Calculated properties

Li3Sc3As4 (R-3m, #166) by DFT (r2SCAN) => modulus of rigidity (G) 56 GPa, E 135 GPa
NaSi2As2 (C2/m) by DFT (r2SCAN) => modulus of rigidity (G) 13 GPa, E 37 GPa
LaCoNiP2 (I-4m2, #119) by DFT (r2SCAN) => modulus of rigidity (G) 64 GPa, E 163 GPa
Sc2HfO4S (P63/mmc, #194) by DFT (PBE) => modulus of rigidity (G) 76 GPa, E 197 GPa
PbMgO3 (R3c, #161) by DFT (r2SCAN) => modulus of rigidity (G) 73 GPa, E 186 GPa
NaLaCl4 (P3, #143), NSP calculation by r²SCAN+rVV10 => modulus of rigidity (G) 19.1 GPa, E 49.8 GPa
TlAlTi3O8 (R-3m) by r²SCAN+rVV10 => modulus of rigidity (G) 34 GPa, E 87 GPa
KBiCdO4 (P21/m, #11) by r²SCAN+rVV10 => modulus of rigidity (G) 28 GPa, E 72 GPa